cubic MgO (magnesium monoxide) in Fm-3m, chlorine at the oxygen position (ClO), in the growth that favours it most, with chemical potentials relative to the elements of -3.24 eV for Cl and -5.95 eV for O by r2SCAN with HSE06 band edges + a hydrogenic model with r2SCAN's band mass (remark: not checked against measurements) → defect formation energy at the valence band maximum (q = 0) 5.03 eV
bare m-HfO2(-111), band of the antisymmetric C-H stretch of CH3 bonded to N (the higher in wavenumber of 2 such; one mode per cell) at the reacting site after the step SiMe3(NMe2) → SiMe3* + NMe2*, 1.3 nm² cell by PBEsol (remark: the product may have lower forms) → average length of the stretching bonds 1.105 angstrom
SiC in P63mc, Al on Si's site at the quadruple Shockley stacking fault (4,4) on (0001), 4H polytype, Zhdanov numbers counted towards the Si face, charge -1 by PBEsol on rescaled r2SCAN geometries (VASP) (remark: not checked against measurements; uncertain by about 0.01 eV from the potential step across the fault) → segregation energy (on the site nearest the fault plane, negative if bound, from the bulk's hexagonal site, from the side of the polar fault on which the guest's energy is lower) 0.131 eV
cleavage of hydrogen from surface-bound CH3CH(CH3)OH, with CH3CH(CH3)O and H both staying adsorbed, on C54-TiSi2(111) terminated by silicon by harmonic transition-state theory on optB88-vdW//rev-vdW-DF2 (remark: the same calculation in rev-vdW-DF2 missed its lab check on barriers) → base-10 logarithm of the forward reaction rate constant in s⁻¹ at 200 °C 9.6, base-10 logarithm of the forward reaction rate constant in s⁻¹ at 300 °C 10.1, base-10 logarithm of the forward reaction rate constant in s⁻¹ at 400 °C 10.4, log10 of the reverse reaction rate per site in s⁻¹ at unit coverages and 300 °C 2.3, log10 of the reaction probability per incident gas molecule at 300 °C -1.2
BN in F-43m, extrinsic stacking fault on (111), repeated every 52 Å by HSE06 on r2SCAN geometries → calculated band gap of the perfect crystal 5.789 eV
polar orthorhombic (Pca21) Hf0.5Zr0.5O2 with Gd on 6.25% of the cation sites and F on 3.12% of the anion sites, stress-free, one quasi-random Hf15Zr15Gd2O62F2 cell, single domain, axis 1 the long one and 3 along the polarization as counted from fluorite by LDA (remark: not checked against measurements) → piezoelectric strain coefficient d33 -3.1 pm/V, piezoelectric strain coefficient d31 -0.9 pm/V, piezoelectric strain coefficient d32 -2.3 pm/V, piezoelectric strain coefficient d15 -1.7 pm/V, piezoelectric strain coefficient d24 8.5 pm/V, d33,f (clamped film, along c) -4.27 pm/V
amorphous In-Ga-Zn oxide (In:Ga:Zn = 1:3:2), Ga atom (with a share of the trapped electrons; neighbours O at 1.86, 1.89 and 1.90 Å; nearest metal Ga at 2.51 Å; 1.6 Å from the defect) at an O vacancy (charge 0; the missing O was bonded to 1 In and 2 Ga; nearest metals Ga at 1.5 Å, Ga at 1.6 Å, In at 2.7 Å, Zn at 3.3 Å and In at 3.5 Å) by HSE06 ΔSCF on r2SCAN geometries (remark: not checked against measurements; a learned potential made the glass) → XPS chemical shift ΔE_b of the Ga 2p level relative to its mean in the defect-free film -0.15 eV
Rb–Ir pair (neutral atoms, isolated), lowest electronic state found, the interaction energy over the bare nuclei's repulsion by scalar-relativistic r2SCAN (remark: not checked against measurements; lacks spin-orbit coupling, which matters here) → ratio of the interatomic potential to the unscreened nuclear Coulomb repulsion at 1.1 Å 0.00381, ratio of the interatomic potential to the unscreened nuclear Coulomb repulsion at 1.2 Å 0.00260, ratio of the interatomic potential to the unscreened nuclear Coulomb repulsion at 1.3 Å 0.00177, ratio of the interatomic potential to the unscreened nuclear Coulomb repulsion at 1.4 Å 0.00118, ratio of the interatomic potential to the unscreened nuclear Coulomb repulsion at 1.5 Å 0.000773, ratio of the interatomic potential to the unscreened nuclear Coulomb repulsion at 1.6 Å 0.000488
quartz (silicon(IV) oxide) in P3_221, gold interstitial (Au_i), charge +1, atom: O with 2 Si at 1.68 to 1.69 Å and 1 Au at 2.07 Å, 2.1 Å from the defect by HSE06 ΔSCF on r2SCAN geometries (remark: such values missed their lab check) → ΔE_B(O 1s) relative to the perfect crystal 1.87 eV
gas-phase reaction ZrF4(NMe3) → ZrF4 + NMe3 by r2SCAN-D4//PBE0-D3(BJ) (remark: not checked against measurements) → DH_298 (bond dissociation enthalpy) 106.2 kJ mol⁻¹
gas-phase ion-pair formation e⁻ + nPr → C2H5⁺ + CH2⁻ + e⁻, parent molecule: propyl radical by PBE0-D3(BJ)//ωB97X-D3(BJ) (remark: not checked against measurements) → thermochemical reaction threshold ΔE(0 K) 11.77 eV
interstitial H in amorphous In-Ga oxide (In:Ga = 2:1), 180-atom sample no. 5, Fermi level at the conduction band minimum, against ½H2 by r2SCAN (remark: a learned potential made the glass; not checked against measurements; includes a lasting rearrangement of the glass) → energy of formation at the most favourable site as a hydroxyl group with two neighbouring trapped electrons (charge -1) 0.77 eV
OH-terminated α-Al2O3(0001) with a bridging-OH coverage of 15.3 per nm², reaction O-H* + Hf(NEtMe)4 → O-Hf(NEtMe)3* + HNEtMe (first ligand exchange), 1.37 nm² cell by transition-state theory on r2SCAN+rVV10 (remark: this method missed its lab check on barriers) → log10 of the rate constant in s⁻¹ from the adsorbed state at 100 °C 6.9, log10 of the rate constant in s⁻¹ from the adsorbed state at 200 °C 8.2, log10 of the rate constant in s⁻¹ from the adsorbed state at 300 °C 8.9, log10 of the rate constant in s⁻¹ from the adsorbed state at 400 °C 9.5
ZnF2(110) facet, ligand transfer F* + Al(CH3)3 → CH3* + AlF(CH3)2, which hands CH3 to a top Zn atom (originally bonded to 5 F), 1.65 nm² cell by rev-vdW-DF2//r2SCAN+rVV10 (remark: not checked against measurements) → adsorption energy of the reactant in the initial state, negative when bound -1.38 eV, E_rxn, isolated reactants to isolated products -0.05 eV
one absorbed water molecule (undissociated or split into a hydroxyl pair) in an amorphous oxide with cation ratio In:Ga:Zn = 3:2:1, charge 0, as two hydroxyls, with O bonded to Ga at 1.98 Å, In at 2.23 Å, In at 2.44 Å, and O bonded to Ga at 1.97 Å, In at 2.18 Å by r2SCAN (remark: a learned potential made the glass) → highest harmonic frequency from a partial Hessian of the defect atoms only 3414 cm⁻¹, mean Bader charge on those oxygen atoms -1.29 e
chlorine interstitial (Cl_i) in a-In-Ga-Zn-O with In:Ga:Zn = 1:2:1, charge -1, as a chloride ion, with Cl bonded to Zn at 2.41 Å, Ga at 2.43 Å by r2SCAN (remark: a learned potential made the glass) → highest harmonic frequency from a partial Hessian of the defect atoms only 255 cm⁻¹, net Bader charge of that chlorine atom -0.67 e
gas-phase reaction [GaEt3]2 → 2 GaEt3 by CCSD(T)//PBE0-D3(BJ) (remark: the dimer is a loose pair) → dissociation enthalpy at 298 K 29.0 kJ mol⁻¹
gas-phase dissociative ionization e⁻ + BMe2(OAc) → BMe(OAc) + CH3⁺ + 2 e⁻ by PBE0-D3(BJ)//ωB97X-D3(BJ) (remark: not checked against measurements) → thermochemical reaction threshold ΔE(0 K) 13.37 eV
non-crystalline Si3N4 with 4.3 surface NH2 and 4.3 surface NH per square nanometer, reaction NH2* + AcOH → OAc* + NH3 (AcOH = acetic acid), 1.16 nm² cell by HSE06-D3(BJ)//r2SCAN+rVV10 (remark: not checked against measurements; its edge-sharing tetrahedra may be unusually reactive; one patch of a glass that a learned potential made; the slab has a lower form) → reaction energy from the separated reactants to the adsorbed products -0.92 eV, ΔE, separated reactants → separated products -0.63 eV, energy cost of desorbing the volatile by-product 0.29 eV
C in Fd-3m, interstitial Si, neutral, 2 unpaired electrons, 1e20 defects/cm³ by HSE06 (partly with r2SCAN force constants) + T-matrix and Boltzmann transport (remark: the same calculation in r2SCAN missed its lab check; leaves out scattering by the defect's spin or reorientation; from a small supercell, whose images affect the defect strongly) → κ_ph at 300 K for a 20 nm phonon-boundary scattering length 58.0 W/mK, κ_ph at 300 K for a 100 nm phonon-boundary scattering length 140 W/mK, κ_ph at 300 K for a 1000 nm phonon-boundary scattering length 264 W/mK
WAl5 in P6322, (10-11) surface, outer planes as cut: Al/Al/Al/Al at depths of 0.0/0.3/0.6/0.9 Å, number 1 by rising energy of 2 such terminations, which differ deeper down by optB88-vdW//rev-vdW-DF2 (remark: not checked against measurements) → WF 4.50 eV
3-layer-thick MoS2 nanosheet in AbA/BcB/CaC registry, sites lettered from the bottom, anions in capitals, doped by two symmetric gates, carriers at 300 K, atoms held fixed by rev-vdW-DF2 (remark: not checked against measurements) → carrier fraction in layer 1 (counted from the bottom) at 1×10¹³ cm⁻² electron doping 0.41, carrier fraction in layer 2 (counted from the bottom) at 1×10¹³ cm⁻² electron doping 0.42, carrier fraction in layer 3 (counted from the bottom) at 1×10¹³ cm⁻² electron doping 0.17, carrier fraction in layer 1 (counted from the bottom) at 3×10¹³ cm⁻² electron doping 0.40, carrier fraction in layer 2 (counted from the bottom) at 3×10¹³ cm⁻² electron doping 0.38, carrier fraction in layer 3 (counted from the bottom) at 3×10¹³ cm⁻² electron doping 0.22
gas-phase dissociative electron attachment e⁻ + HfCl3(OtBu) → HfCl3 + OtBu⁻ by PBE0-D3(BJ)//ωB97X-D3(BJ) (remark: not checked against measurements) → thermochemical reaction threshold ΔE(0 K) 3.71 eV
amorphous In-Ga-Zn-O (In:Ga:Zn = 5:1:6), O atom (neighbours Zn at 1.95 Å (which has 4 O), In at 2.04 Å (5 O), In at 2.09 Å (6 O)), defect-free, quenched sample 4, 1 eV broadening, energy scale calibrated to ZnO's measured peak by r2SCAN with half a core hole (remark: such values missed their lab check; a learned potential made the glass) → O K-edge absorption onset at a cross section of 0.25 Mb 531.21 eV, absorption-weighted mean photon energy ⟨E⟩ at the O K edge from 528 to 548 eV 538.48 eV, photon energy of the 1st of 3 absorption maxima at the oxygen K edge 535.1 eV, O K-edge absorption peak energy (2nd of 3 peaks) 538.0 eV, O K-edge photoabsorption peak location (no. 3 of 3) 540.3 eV
cubic Au (gold) in Fm-3m, intrinsic stacking fault (ISF) on (111), in a short supercell by PBEsol on r2SCAN geometries (remark: the same calculation in r2SCAN missed its lab check on alloys) → fault energy per unit area 33.0 mJ/m²
zircon-type ZrSiO4, phosphorus at the zirconium position (PZr) by HSE06 → closest phosphorus–oxygen distance, charge state +1 1.62 angstrom, P dopant offset from the lattice site at q = +1 0.86 angstrom, closest phosphorus–oxygen distance, charge state -1 1.71 angstrom, P dopant offset from the lattice site at q = -1 0.60 angstrom, closest phosphorus–oxygen distance, charge state -2 1.78 angstrom, P dopant offset from the lattice site at q = -2 0.42 angstrom
InGaZnO4 (amorphous, quench rate = 270 K/ps), O atom (bonded to 3 In and 1 Ga; 3.28 Å from the defect) at interstitial H (charge +1; as a hydroxyl; nearest metals Ga at 2.3 Å, Ga at 2.5 Å, In at 3.2 Å, Ga at 3.4 Å and In at 3.5 Å) by r2SCAN (remark: such values missed their lab check; a learned potential made the glass; includes a lasting rearrangement of the glass) → C_Q(¹⁷O) 2.53 MHz, η (EFG) 0.44
Si3Ge (P-4m2) with B on 4.17% of the Si sites (1.5×10²¹ cm⁻³), ordered alloy, periodic array of neutral dopants, site beside 4 Si, at the undoped r2SCAN lattice, site symmetry -42m by r2SCAN (remark: the same calculation in HSE06 missed its lab check; another form is close in energy, and other methods may prefer it) → effect of spin-orbit interaction on the optical effective mass m*_opt (pure host, rigid bands, equal hole count) 2 %
one ruthenium atom incorporated on the nickel sublattice of NiSi at 0.1 Å below the Ni/Si-terminated (010) face, axes b < a < c by r2SCAN+rVV10 on rescaled rev-vdW-DF2 geometries (remark: the same calculation in rev-vdW-DF2 missed its lab check on pure metals) → Ru_Ni defect formation energy (μ_Ru from solid Ru, μ_Ni from ferromagnetic bulk Ni) 0.26 eV, ΔE_seg (this site minus the equivalent site at 5.0 Å depth) 0.20 eV
free-standing (110) slab of polar orthorhombic (Pca21) ZrO2 with 8 cation layers, polar axis c, with 1 NH3 taken up on each face per 37 Å² cell by LDA on r2SCAN+rVV10 geometries (remark: not checked against measurements; sensitive to the arrangement of H) → magnitude of the vacuum-level offset between the two faces 0.00 eV
gas-phase dissociation InMe2(OH2) → InMe2 + H2O by r2SCAN-D4//ωB97X-D3(BJ) (remark: not checked against measurements) → D_0 0.32 eV
cubic TiN (titanium(III) nitride) in Fm-3m, freestanding [110]-oriented nanowire, 0.49 nm in diameter,, 6 atoms per repeat, as Ti3N3 by RPBE on rescaled r2SCAN geometries (remark: not checked against measurements) → energy ΔE above the bulk crystalline phase (T = 0 K) 1.153 eV atom⁻¹, excess energy normalized by the nominal surface area at 0 K 2.35 J m-2